Computed values

- amorphous SiO2 with 4.1 OH per nm², hexanethiol adsorbed, 1.45 nm² cell: ωB97M-V//r2SCAN+rVV10 (remark: not checked against measurements; one patch of a glass that a learned potential made; the slab has a lower form) energy change on adsorption of the intact molecule (negative if bound) -1.05 eV
- bare Ru(0001) surface, tetrakis(dimethylamido)titanium adsorbed on a full inhibitor layer of aniline (bound by aniline → C6H6N* + ½ H2; 1.9 per nm²), 1.57 nm² cell: optB88-vdW//r2SCAN+rVV10 (remark: not checked against measurements) energy change on adsorption of the intact molecule (negative if bound) -1.10 eV
- bare W(110), pinacolborane adsorbed, 1.13 nm² cell: r2SCAN+rVV10 energy change on adsorption of the intact molecule (negative if bound) -2.27 eV
- bare Pt(111) surface, MoCl5 adsorbed on a full inhibitor layer of acetylacetone (enol) (bound by Hacac → C5H7O2* + ½ H2; 2.4 per nm²), less one molecule per cell,, 1.67 nm² cell: optB88-vdW//r2SCAN+rVV10 (remark: not checked against measurements; its electronic state is in doubt) energy change on adsorption of the intact molecule (negative if bound) -2.37 eV
- SiC (4H polytype, (0001) surface, one OH bound to each top Si), butanethiol adsorbed, 0.98 nm² cell: ωB97M-V//r2SCAN+rVV10 (remark: not checked against measurements; on the hexagonally stacked one of this polytype's two terraces) energy change on adsorption of the intact molecule (negative if bound) -0.57 eV
- bare Cu(111), (cyclopentadienyl)tris(dimethylamido)hafnium adsorbed on a full inhibitor layer of 3-hexyne (bound by hexyne → C6H9* + ½ H2; 2.7 per nm²), 1.48 nm² cell: r2SCAN+rVV10 (remark: not checked against measurements; the inhibitors move aside, over an unknown barrier) energy change on adsorption of the intact molecule (negative if bound) -0.85 eV
- wurtzite CoO(0001) with 5.7 bridging OH per nm² (a model of cobalt's native oxide), MoCl5 adsorbed on a full inhibitor layer of butanethiol (bound by BuSH + OH* → C4H9S* + H2O; 5.7 per nm²), less one molecule per cell,, 1.40 nm² cell: HSE06-D3(BJ)//r2SCAN+rVV10 (remark: not checked against measurements; it binds more strongly between the inhibitors; its electronic state is in doubt; the adsorbed precursor has a lower state, perhaps behind a barrier; the adsorbed precursor is ionized, so this holds only at about one per cell) energy change on adsorption of the intact molecule (negative if bound) -0.47 eV
- TiN(111) terminated by a full O overlayer where the next N plane would sit, with one H per three O, WF6 adsorbed, 0.93 nm² cell: RPBE//r2SCAN+rVV10 (remark: not checked against measurements; crowded by its periodic images; the adsorbed molecule is an ion) energy change on adsorption of the intact molecule (negative if bound) -0.23 eV
- non-crystalline Ta2O5 with 4.7 surface OH groups per square nanometer, MoO2Cl2 adsorbed on a full inhibitor layer of ethanol (bound by EtOH + OH* → C2H5O* + H2O; 4.7 per nm²), less one molecule per cell,, 1.27 nm² cell: HSE06-D3(BJ)//r2SCAN+rVV10 (remark: not checked against measurements; one patch of a glass that a learned potential made; the slab has a lower form) energy change on adsorption of the intact molecule (negative if bound) -1.00 eV
- β-Si3N4(0001) surface terminated with 6.0 OH nm⁻² and 6.0 NH nm⁻², bis(dimethylamino)dimethylsilane adsorbed, 1.50 nm² cell: ωB97M-V//r2SCAN+rVV10 (remark: not checked against measurements; the slab has a lower form) energy change on adsorption of the intact molecule (negative if bound) -0.95 eV
- non-crystalline HfO2 with 6.7 surface OH groups per square nanometer, tetrakis(dimethylamido)hafnium adsorbed on a full inhibitor layer of 1,3-dimethylimidazol-2-ylidene (bound by IMe + H* → C5H9N2*; 0.8 per nm²), 1.19 nm² cell: optB88-vdW//r2SCAN+rVV10 (remark: not checked against measurements; crowded by its periodic images; one patch of a glass that a learned potential made) energy change on adsorption of the intact molecule (negative if bound) -2.13 eV
- non-crystalline Al2O3 with 7.2 surface OH groups per square nanometer, tricarbonyl(trimethylenemethane)ruthenium adsorbed on a full inhibitor layer of ethanol (bound by EtOH + OH* → C2H5O* + H2O; 5.4 per nm²), 1.11 nm² cell: optB88-vdW//r2SCAN+rVV10 (remark: not checked against measurements; one patch of a glass that a learned potential made; the slab has a lower form) energy change on adsorption of the intact molecule (negative if bound) -0.75 eV
- silicon (100) surface, 2×1 dimer reconstruction, with one hydrogen atom on each dimer atom, Si2H6 adsorbed, 1.18 nm² cell: HSE06-D3(BJ)//r2SCAN+rVV10 (remark: not checked against measurements) energy change on adsorption of the intact molecule (negative if bound) -0.53 eV
- Si0.5Ge0.5(100)(2×1) at 1 ML H coverage (one H on each dimer atom), BCl3 adsorbed, 1.22 nm² cell: rev-vdW-DF2//r2SCAN+rVV10 (remark: not checked against measurements; one random arrangement of the alloy) energy change on adsorption of the intact molecule (negative if bound) -0.27 eV
- AlN(0001), with NH2 on three in four of the top Al atoms and NH3 on the rest, pyridine adsorbed, 1.00 nm² cell: r2SCAN+rVV10 (remark: not checked against measurements; the polar slab has an unscreened field) energy change on adsorption of the intact molecule (negative if bound) -0.53 eV
- amorphous TiO2 with 4.1 OH per nm², tetrakis(dimethylamido)titanium adsorbed on a full inhibitor layer of (dimethylamino)trimethylsilane (bound by SiMe3(NMe2) + H* → SiC3H9* + C2H7N; 3.4 per nm²), 1.46 nm² cell: rev-vdW-DF2//r2SCAN+rVV10 (remark: not checked against measurements; one patch of a glass that a learned potential made) energy change on adsorption of the intact molecule (negative if bound) -0.59 eV